KLiBe2Cl6 (R-3); r2SCAN with spin–orbit coupling; valence-band spin splitting 0.00 meV; VB spin-splitting coefficient α 0.00 eV Å; CB spin splitting 0.00 meV; spin-splitting coefficient α for conduction electrons 0.00 eV Å
BaO$_{3}$Pt (C2/m); r2SCAN with spin–orbit coupling; valence-band spin splitting 0.00 meV; VB spin-splitting coefficient α 0.00 eV Å; CB spin splitting 0.00 meV; spin-splitting coefficient α for conduction electrons 0.00 eV Å
GaLaTe$_{2}$ (P2$_{1}$/m); r2SCAN with spin–orbit coupling; valence-band spin splitting 0.00 meV; VB spin-splitting coefficient α 0.00 eV Å; CB spin splitting 0.00 meV; spin-splitting coefficient α for conduction electrons 0.00 eV Å
Ba$_{2}$CaF$_{8}$Pb (I4/mmm); r2SCAN with spin–orbit coupling; valence-band spin splitting 0.00 meV; VB spin-splitting coefficient α 0.00 eV Å; CB spin splitting 0.00 meV; spin-splitting coefficient α for conduction electrons 0.00 eV Å
Rb2BiMoO4(PO4) (Ibca); r2SCAN with spin–orbit coupling; valence-band spin splitting 0.00 meV; VB spin-splitting coefficient α 0.00 eV Å; CB spin splitting 0.00 meV; spin-splitting coefficient α for conduction electrons 0.00 eV Å
C$_{4}$H$_{4}$O$_{4}$ (Pc); r2SCAN with spin–orbit coupling; valence-band spin splitting 0.00 meV; CB spin splitting 0.00 meV
UC10O2N2H10Cl4 (P-1); r2SCAN with spin–orbit coupling; valence-band spin splitting 0.00 meV; VB spin-splitting coefficient α 0.00 eV Å; CB spin splitting 0.00 meV; spin-splitting coefficient α for conduction electrons 0.00 eV Å
C$_{22}$H$_{28}$Cd$_{2}$Cl$_{2}$N$_{4}$O$_{6}$ (P$\bar{1}$); r2SCAN with spin–orbit coupling; valence-band spin splitting 0.00 meV; VB spin-splitting coefficient α 0.00 eV Å; CB spin splitting 0.00 meV; spin-splitting coefficient α for conduction electrons 0.00 eV Å
KHgS$_3$C$_3$N$_3$ (P2$_1$/m); r2SCAN with spin–orbit coupling; valence-band spin splitting 0.00 meV; VB spin-splitting coefficient α 0.00 eV Å; CB spin splitting 0.00 meV; spin-splitting coefficient α for conduction electrons 0.00 eV Å
Ag$_{2}$HgS$_{3}$SeSi (Cm); r2SCAN with spin–orbit coupling; valence-band spin splitting 25 meV; CB spin splitting 2 meV; spin-splitting coefficient α for conduction electrons 0.19 eV Å
H$_{2}$NO$_{3}$RbS (Pbca); r2SCAN with spin–orbit coupling; valence-band spin splitting 0.00 meV; VB spin-splitting coefficient α 0.00 eV Å; CB spin splitting 0.00 meV; spin-splitting coefficient α for conduction electrons 0.00 eV Å
LiO$_{6}$ScSi$_{2}$ clinopyroxene (P2$_{1}$/c); r2SCAN with spin–orbit coupling; valence-band spin splitting 0.00 meV; VB spin-splitting coefficient α 0.00 eV Å; CB spin splitting 0.00 meV; spin-splitting coefficient α for conduction electrons 0.00 eV Å
ordered Sr$_{0.5}$Ca$_{0.5}$O$_{2}$ (C2/m); r2SCAN with spin–orbit coupling; valence-band spin splitting 0.00 meV; VB spin-splitting coefficient α 0.00 eV Å; CB spin splitting 0.00 meV; spin-splitting coefficient α for conduction electrons 0.00 eV Å
C14H16B2F4N4 (P21/c); r2SCAN with spin–orbit coupling; valence-band spin splitting 0.00 meV; VB spin-splitting coefficient α 0.00 eV Å; CB spin splitting 0.00 meV; spin-splitting coefficient α for conduction electrons 0.00 eV Å
AlGe$_{3}$KO$_{8}$ (Cm); r2SCAN with spin–orbit coupling; valence-band spin splitting 0.00 meV; CB spin splitting 0.00 meV
F$_{6}$OZn$_{4}$ (P4$_{2}$/nmc); r2SCAN with spin–orbit coupling; valence-band spin splitting 0.00 meV; VB spin-splitting coefficient α 0.00 eV Å; CB spin splitting 0.00 meV; spin-splitting coefficient α for conduction electrons 0.00 eV Å
CaSnSr (F$\bar{4}$3m); r2SCAN with spin–orbit coupling; valence-band spin splitting 0.00 meV; VB spin-splitting coefficient α 0.11 eV Å; CB spin splitting 0.00 meV; spin-splitting coefficient α for conduction electrons 0.05 eV Å
Br$_{8}$K$_{6}$Yb (Fm$\bar{3}$m); r2SCAN with spin–orbit coupling; valence-band spin splitting 0.00 meV; VB spin-splitting coefficient α 0.00 eV Å; CB spin splitting 0.00 meV; spin-splitting coefficient α for conduction electrons 0.00 eV Å
LaP$_{4}$PaSr$_{2}$ (P2/m); r2SCAN with spin–orbit coupling; valence-band spin splitting 0.00 meV; VB spin-splitting coefficient α 0.00 eV Å; CB spin splitting 0.00 meV; spin-splitting coefficient α for conduction electrons 0.00 eV Å
ernstburkeite (C$_{2}$H$_{30}$MgO$_{18}$S$_{2}$); r2SCAN with spin–orbit coupling; valence-band spin splitting 0.00 meV; VB spin-splitting coefficient α 0.00 eV Å; CB spin splitting 0.00 meV; spin-splitting coefficient α for conduction electrons 0.00 eV Å
BaGeNa$_{2}$Te$_{4}$ (I$\bar{4}$2m); r2SCAN with spin–orbit coupling; valence-band spin splitting 5 meV; VB spin-splitting coefficient α 0.21 eV Å; CB spin splitting 0.00 meV
AlHg$_{2}$KS$_{4}$ (I222); r2SCAN with spin–orbit coupling; valence-band spin splitting 17 meV; VB spin-splitting coefficient α 0.14 eV Å; CB spin splitting 0.00 meV; spin-splitting coefficient α for conduction electrons 0.09 eV Å
CsP2IO8 (C2/m); r2SCAN with spin–orbit coupling; valence-band spin splitting 0.00 meV; VB spin-splitting coefficient α 0.00 eV Å; CB spin splitting 0.00 meV; spin-splitting coefficient α for conduction electrons 0.00 eV Å
ordered Hg$_{0.5}$Zn$_{0.5}$S (I$\bar{4}$2d); r2SCAN with spin–orbit coupling; valence-band spin splitting 4 meV; VB spin-splitting coefficient α 0.14 eV Å; CB spin splitting 0.00 meV
LiZnAcF6 (P312); r2SCAN with spin–orbit coupling; valence-band spin splitting 65 meV; CB spin splitting 0.00 meV
AsO$_{5}$Sb (C2/c); r2SCAN with spin–orbit coupling; valence-band spin splitting 0.00 meV; VB spin-splitting coefficient α 0.00 eV Å; CB spin splitting 0.00 meV; spin-splitting coefficient α for conduction electrons 0.00 eV Å
Ga$_{2}$S$_{3}$ (I4$_{1}$md); r2SCAN with spin–orbit coupling; valence-band spin splitting 0.00 meV; CB spin splitting 0.00 meV
O$_{3}$W (P2$_{1}$/c); r2SCAN with spin–orbit coupling; valence-band spin splitting 0.00 meV; VB spin-splitting coefficient α 0.00 eV Å; CB spin splitting 0.00 meV; spin-splitting coefficient α for conduction electrons 0.00 eV Å
C13H18N2O4S (P-1); r2SCAN with spin–orbit coupling; valence-band spin splitting 0.00 meV; VB spin-splitting coefficient α 0.00 eV Å; CB spin splitting 0.00 meV; spin-splitting coefficient α for conduction electrons 0.00 eV Å
C20H10F6 (C2/c); r2SCAN with spin–orbit coupling; valence-band spin splitting 0.00 meV; VB spin-splitting coefficient α 0.00 eV Å; CB spin splitting 0.00 meV; spin-splitting coefficient α for conduction electrons 0.00 eV Å
C$_{5}$H$_{2}$Cl$_{2}$N$_{4}$ (P2$_{1}$2$_{1}$2$_{1}$); r2SCAN with spin–orbit coupling; valence-band spin splitting 0.00 meV; CB spin splitting 0.00 meV
C$_{14}$H$_{20}$Br$_{2}$O$_{2}$ (P2$_{1}$/c); r2SCAN with spin–orbit coupling; valence-band spin splitting 0.00 meV; VB spin-splitting coefficient α 0.00 eV Å; CB spin splitting 0.00 meV; spin-splitting coefficient α for conduction electrons 0.00 eV Å